Computed values

PET-OMat-S+D3(BJ) (machine-learned potential) predicts that Sc2Sb2SeS5 (Pm) has a volume of 23.0 Å³ per atom. DFT-PBEsol gives the Hf-Mn-Ir compound Hf3Mn2Ir (No. 123) a volume of 15.8 Å³ per atom.